At the rev-vdW-DF2 level, Si-terminated Mo5Si3(110) with an adlayer of SiH3 (1.01 nm² cell) shows an electron work function at a surface coverage of 5.0 nm⁻² of 4.77 eV, a mean Bader charge per adsorbate at 5.0 per nm² of -0.09 e, an electron work function at a surface coverage of 6.0 nm⁻² of 4.76 eV, a mean Bader charge per adsorbate at 6.0 per nm² of -0.06 e, an electron work function at a surface coverage of 7.0 nm⁻² of 4.66 eV and a mean Bader charge per adsorbate at 7.0 per nm² of -0.05 e.

At the r²SCAN+rVV10 level, initially bare Cu(110), after adsorbing 11.2 N per nm² (0.72 nm² cell) (remark: a rebuilt layer, which a real surface needn't reach; this method missed its lab check on level shifts) shows a work function of 4.85 eV and a modification-induced work function change, ΔΦ of 0.31 eV.

At the RPBE on rescaled r²SCAN geometries level, a free-standing 0.63 nm diameter [110] nanowire of Nb (Im-3m) (8 atoms per repeat) (remark: this method missed its lab check on elements' work functions) shows a work function of 3.49 eV.

According to RPBE on rescaled r²SCAN geometries, a free-standing 0.7 nm thick (10-10) film of Ru (P63/mmc) (6 atomic layers, both faces Ru-terminated and cut 0.78 Å above the next layer, with 8.7 Cl atoms/nm² adsorbed in an ordered layer on the top face) (remark: this method missed its lab check on elements' work functions) has a work function Φ averaged over both faces of 4.88 eV.

According to PBEsol on rescaled r²SCAN geometries, a free-standing 0.6 nm diameter [110] nanowire of tungsten (W) (Im-3m) (8 atoms per repeat) (remark: this method missed its lab check on elements' work functions) has a work function of 4.27 eV.

At the PBEsol on rescaled r²SCAN geometries level, a free-standing 1.64 nm diameter [100] nanowire of cobalt disilicide (CoSi2) (Fm-3m) (90 atoms per repeat, as Co30Si60) (remark: this method missed its lab check on elements' work functions; partly reconstructed from the ideal cut) shows a work function of 4.66 eV.

At the RPBE on rescaled r²SCAN geometries level, a free-standing 3.06 nm thick (111) film of titanium nitride (TiN) (Fm-3m) (25 atomic layers, both faces Ti-terminated) (remark: this method missed its lab check on elements' work functions) shows a work function of 4.34 eV.

At the rev-vdW-DF2 level, atomic Cl adlayer on Rh(111) (1.01 nm² cell) (remark: a forced packing, past saturation) shows an electron work function at a surface coverage of 12.9 nm⁻² of 5.76 eV and a mean Bader charge per adsorbate at 12.9 per nm² of -0.25 e.

At the r²SCAN+rVV10 level, single Ti atom on free-standing graphene with a C monovacancy (where it lands, in a periodic sheet of 71 atoms) shows a φ on the metal-atom side of 3.50 eV.

According to rev-vdW-DF2, I/NiAl(110) adlayer system with atomic I on the mixed Al/Ni termination (0.94 nm² cell) has an electron work function at a surface coverage of 4.3 nm⁻² of 4.27 eV, a mean Bader charge per adsorbate at 4.3 per nm² of -0.40 e, an electron work function at a surface coverage of 5.3 nm⁻² of 4.45 eV, a mean Bader charge per adsorbate at 5.3 per nm² of -0.44 e, an electron work function at a surface coverage of 6.4 nm⁻² of 4.54 eV and a mean Bader charge per adsorbate at 6.4 per nm² of -0.45 e.

At the rev-vdW-DF2 level, NH overlayer on Ni(111) (0.85 nm² cell) (remark: the surface itself rearranges; lies above a mixture of thinner and denser layers in rev-vdW-DF2) shows an electron work function at a surface coverage of 10.6 nm⁻² of 2.84 eV and a mean Bader charge per adsorbate at 10.6 per nm² of -0.62 e.

According to rev-vdW-DF2, atomic H adlayer on Pt(111) (1.29 nm² cell) has an electron work function at a surface coverage of 14.8 nm⁻² of 5.33 eV, a mean Bader charge per adsorbate at 14.8 per nm² of -0.03 e, an electron work function at a surface coverage of 17.1 nm⁻² of 5.15 eV, a mean Bader charge per adsorbate at 17.1 per nm² of -0.01 e, an electron work function at a surface coverage of 21.8 nm⁻² of 4.61 eV and a mean Bader charge per adsorbate at 21.8 per nm² of 0.01 e.

According to rev-vdW-DF2, I/Al3Ta(110) adlayer system with atomic I on the Al termination (1.4 nm² cell) (remark: at best metastable in rev-vdW-DF2) has an electron work function at a surface coverage of 7.2 nm⁻² of 5.10 eV and a mean Bader charge per adsorbate at 7.2 per nm² of -0.62 e.

At the PBEsol on rescaled r²SCAN geometries level, a free-standing 0.56 nm diameter [111] nanowire of gold (Au) (Fm-3m) (10 atoms per repeat) (remark: this method missed its lab check on elements' work functions; partly reconstructed from the ideal cut) shows a work function of 5.24 eV.

At the rev-vdW-DF2 level, an adlayer of iodine atoms on the Si/Ti-terminated (131) facet of TiSi2 in the C54 structure (unit cell with a < b < c) (1.11 nm² cell) shows an electron work function at a surface coverage of 0.9 nm⁻² of 4.87 eV, a mean Bader charge per adsorbate at 0.9 per nm² of -0.49 e, an electron work function at a surface coverage of 1.8 nm⁻² of 5.19 eV, a mean Bader charge per adsorbate at 1.8 per nm² of -0.46 e, an electron work function at a surface coverage of 2.7 nm⁻² of 5.40 eV and a mean Bader charge per adsorbate at 2.7 per nm² of -0.43 e.

According to RPBE on rescaled r²SCAN geometries, a free-standing 0.47 nm diameter [110] nanowire of titanium aluminide (TiAl) (P4/mmm) (indices of the four-atom cell, 3 atoms per repeat, as Al2Ti) (remark: this method missed its lab check on elements' work functions; the relaxation wasn't fully converged) has a work function of 3.78 eV.